Calculated properties

## Fe4Ni3 (space group No. 139)
r²SCAN results
formation energy per atom: -0.1 eV atom⁻¹

## Ca5(AsO4)3Cl (space group No. 173)
r²SCAN results
mean atomic volume: 14 Å^3/atom

## Ba2Ag5Zn5 (space group No. 38)
r2SCAN+rVV10 results
magnetic moment per atom: 0.0 μB/atom

## ZrVSi (space group No. 129)
r²SCAN results
mass per unit volume: 5.77 g/cm^3
decomposition energy ΔEd (compound minus competing phases): -68 meV atom⁻¹
cohesive energy: 5.81 eV atom⁻¹
DOS at the Fermi level: 0.43 per eV per atom